DFT results

According to r2SCAN+rVV10 on r2SCAN geometries, cleavage along a (111) plane doped with Ru at Rh sites in elemental rhodium (Rh) (Fm-3m) (4.0 Ru per nm² or 1 per 4 primitive cells of the plane, neutral cell, cut between atomic planes 2.19 Å apart) (remark: not checked against measurements; may be of another magnetic state; r2SCAN probably overstates the clean faces' magnetism) has a relaxed W<sub>sep</sub> (total for the two surfaces) of 5.48 J/m2.

At the r²SCAN level, mode I cleavage on (10-10) in Al<sub>3</sub>Pd<sub>2</sub> (P-3m1) (D513 structure, cut between atomic planes 1.22 Å apart, with Al outermost on one side and Pd and Al on the other) (remark: not checked against measurements) shows a relaxed cleavage energy (sum over both faces, 1×1 cell) of 3.12 J/m2, an unrelaxed cleavage energy (total for both faces) of 3.40 J/m2, a σ<sub>max</sub> of the rigid traction–separation curve of 20.5 GPa, a displacement jump at peak traction of 0.6 Å and an unrelaxed cleavage energy per broken bond of 0.46 eV.

According to r²SCAN, mode I cleavage on (10-10) in SnAu (P6<sub>3</sub>/mmc) (NiAs-type structure, cut between atomic planes 1.26 Å apart, with Sn outermost on both sides) (remark: not checked against measurements) has a relaxed cleavage energy (sum over both faces, 1×1 cell) of 1.214 J/m2, an unrelaxed cleavage energy (total for both faces) of 1.302 J/m2, a σ<sub>max</sub> of the rigid traction–separation curve of 8.66 GPa, a displacement jump at peak traction of 0.45 Å and an unrelaxed cleavage energy per broken bond of 0.50 eV.

According to rev-vdW-DF2 on rescaled r2SCAN+rVV10 geometries, mode I cleavage on (0001) in gallium monoselenide (GaSe) (P6<sub>3</sub>/mmc) (β-GaS-type structure, cut between atomic planes 3.31 Å apart, with Se outermost on both sides) (remark: not checked against measurements) has a relaxed cleavage energy (sum over both faces, 1×1 cell) of 0.220 J/m2, an unrelaxed cleavage energy (total for both faces) of 0.220 J/m2 and a maximum cohesive stress σ<sub>max</sub> for rigid separation, estimated at the r2SCAN+rVV10 peak position of 0.90 GPa.

At the RPBE on rescaled r2SCAN geometries level, cleavage along a (100) plane doped with Mn at Mo sites in molybdenum (Mo) (Im-3m) (2.52 Mn per nm² or 1 per 4 primitive cells of the plane, neutral cell, cut between atomic planes 1.58 Å apart) (remark: not checked against measurements; may be of another magnetic state) shows a relaxed W<sub>sep</sub> (total for the two surfaces) of 5.55 J/m2.

At the r2SCAN+rVV10 on r2SCAN geometries level, mode I cleavage on (310) in carbon (C) (Fd-3m) (a cut that shares one atomic plane's atoms between the two sides) (remark: not checked against measurements) shows a relaxed cleavage energy (sum over both faces, 1×1 cell) of 12.73 J/m2.

According to r2SCAN+rVV10 on r2SCAN geometries, cleavage along a (111) plane doped with In at Cu sites in copper (Cu) (Fm-3m) (18.09 In per nm² or 1 per primitive cell of the plane, neutral cell, cut between atomic planes 2.06 Å apart) (remark: not checked against measurements) has a relaxed W<sub>sep</sub> (total for the two surfaces) of 1.708 J/m2.

According to RPBE on rescaled r2SCAN geometries, mode I cleavage on (0001) in osmium (Os) (P6<sub>3</sub>/mmc) (cut between atomic planes 2.16 Å apart) (remark: not checked against measurements) has a relaxed cleavage energy (sum over both faces, 1×1 cell) of 5.59 J/m2, an unrelaxed cleavage energy (total for both faces) of 5.78 J/m2 and a peak cohesive stress in unrelaxed cleavage, approximated by the stress at r2SCAN's peak-stress opening of 43.7 GPa.

According to r²SCAN, mode I cleavage on (001) in silicon(IV) oxide (SiO<sub>2</sub>) (P4<sub>2</sub>/mnm) (rutile-type structure, cut between atomic planes 1.33 Å apart, with Si and O outermost on both sides) (remark: not checked against measurements; may depend on the slab's thickness) has a relaxed cleavage energy (sum over both faces, 1×1 cell) of 5.83 J/m2.

According to RPBE on rescaled r2SCAN geometries, mode I cleavage on (111) in tantalum(IV) carbide (TaC) (Fm-3m) (cut between atomic planes 1.29 Å apart, with C outermost on one side and Ta on the other) (remark: not checked against measurements; may be of another magnetic state; may depend on the slab's thickness) has a relaxed cleavage energy (sum over both faces, 1×1 cell) of 7.64 J/m2.